DFT results

Na3HF2 (space group C2/m), +1.6% uniaxial strain along [100], other dimensions held; GGA-PBE (remark: doubtful); directionally averaged hole effective mass (harmonic mean) 3.208 m0
orthorhombic Sc3InN4 (space group Cmmm, no. 65); DFT-LDA; directionally averaged hole effective mass (harmonic mean) 0.421 m0